Tl2Zr3B4 (P-3m1) | r2SCAN | mean atomic volume: 14.9 Å³ per atom
Al3CoO6 (R-3), (0001)-oriented surface, no spin | r2SCAN | surface energy σ: 2.45 J/m²
W7Ba9O27 (R-3m) | r2SCAN | net magnetization: 0.00 μ_B/atom
Mn5Si3-type Y5Si3 | revTPSS | density: 4.52 g/cm3 | N(EF): 0.56 per eV per atom [measured: density = 4.46 g/cm³ (Mn5Si3 type)]
HfGdKO4 (Cmcm) | r2SCAN | density: 7.07 g/cm3 | E_hull (compound itself excluded from the hull): -17 meV per atom | atomisation energy per atom: 6.58 eV per atom
LaNi2Zn3 (P6/mmm), (20-21) surface, no spin | r2SCAN | E_vac − EF: 3.59 eV
Mg4YbLi4 (I4/mmm) | r2SCAN | density: 2.39 g/cm3 | E_hull (compound itself excluded from the hull): 55 meV per atom | atomisation energy per atom: 1.70 eV per atom | N(EF): 0.52 per eV per atom
Ti24HgCu3Se48I (Pm) | r²SCAN+rVV10 | density: 4.84 g/cm3 | E_hull (compound itself excluded from the hull): 26 meV per atom | atomisation energy per atom: 4.61 eV per atom | N(EF): 0.37 per eV per atom
Al8Ga2As5P5 (P-4m2), Si_P defect | the study of a defect (r²SCAN, along one configuration coordinate) | Huang–Rhys parameter S of the defect center: 3.1 | room-temperature spectral width of the acceptor emission: 0.21 eV
AlIr2RhMgGe (Pnma) | r2SCAN | mean atomic volume: 13.8 Å³ per atom
ReNaO3 (Pm-3m), (100)-oriented surface | PBEsol | surface energy σ: 1.26 J/m²
Ta11TcGe24 (C222) | r2SCAN | G-modulus: 118 GPa | Young modulus: 285 GPa